First-principles data

With rev-vdW-DF2, we obtain for the SiH$_{2}$Br adsorbate on Mo(321) a minimum adsorbate–surface Si–Mo distance of 2.45 Å, a minimum adsorbate–surface H–Mo distance of 1.99 Å, a minimum adsorbate–surface Br–Mo distance of 2.77 Å, a r$_{max}$(Si–H), adsorbate-internal bonds of 1.64 Å and a Si–Br bond distance in the adsorbate of 2.43 Å.
Calculations on SiClF2 adsorbed on Si-terminated hexagonal MoSi2(10-11) with rev-vdW-DF2 (remark: some starts fell apart, so it may be short-lived) yield a minimum adsorbate–surface Si–Mo distance of 2.56 Å, a r$_{max}$(F–Si), adsorbate-internal bonds of 1.64 Å and a Si–Cl bond distance in the adsorbate of 2.12 Å.
Calculations on SiH3SiHSiH3 adsorbed on Si-terminated Mo3Si(110) with rev-vdW-DF2 (remark: an adsorbate has partly split) yield a minimum adsorbate–surface Si–Mo distance of 2.52 Å, a shortest Si_ads–Si_surf distance of 2.31 Å, a minimum adsorbate–surface H–Mo distance of 1.83 Å, a r$_{max}$(Si–H), adsorbate-internal bonds of 1.69 Å and a largest Si-Si bond length inside the adsorbate of 2.70 Å.
With rev-vdW-DF2, we obtain for SiH3F adsorbed on Si-terminated Mo5Si3(110) a minimum adsorbate–surface Si–Mo distance of 2.52 Å, a minimum adsorbate–surface H–Mo distance of 1.77 Å, a F–Si bond distance in the adsorbate of 1.62 Å and a r$_{max}$(Si–H), adsorbate-internal bonds of 1.73 Å.